Calculated properties

Calculations on PtRh (P4/mmm, No. 123) with rVV10 yield an electronic DOS in a window of about ±0.2 eV centered on the Fermi energy of 1.962 states/eV per atom, a direction-averaged Drude plasma frequency of 8.479 eV, an in-plane Drude plasma frequency of 8.378 eV, a Drude plasma energy ħω_p along the c axis of 8.677 eV, a direction-averaged resistivity scaling figure of merit (ρ_0λ) of 3.403 10⁻¹⁶ Ω m² and an in-plane ρ_0 × λ (⊥ c) of 3.468 10⁻¹⁶ Ω m². With DFT-HSE06, we obtain for Al₅Mo₃ (Fmm2, No. 42) (same cell size and shape as Ti₃Al₅) an electronic DOS in a window of about ±0.2 eV centered on the Fermi energy of 0.307 states/eV per atom. With DFT-PBEsol, we obtain for SmIr2Si2 (I4/mmm) an electronic DOS in a window of about ±0.2 eV centered on the Fermi energy of 1.790 states/eV per atom, a spin polarization P close to the Fermi level of 81.38 % and a maximum atom-resolved spin moment of 5.486 μB. With BEEF-vdW, we obtain for Mo₂SiSn₃ (Fmm2, No. 42) an electronic DOS in a window of about ±0.2 eV centered on the Fermi energy of 0.447 states/eV per atom.